formula, space group, functional, formation energy [eV per atom], lab value
Tl2WO4, "P-3m1, No. 164", DFT-r2SCAN, -1.75, Tl2WO4 (phase not stated): formation enthalpy -1159 kJ/mol (298 K)
GdCo4B4, "P42/nmc, No. 137", DFT-PBE, -0.48, -
ScRhAs, P-62m, DFT-r2SCAN, -1.21, -
RuSi4P4, "P1, No. 1", DFT-r2SCAN, -0.41, -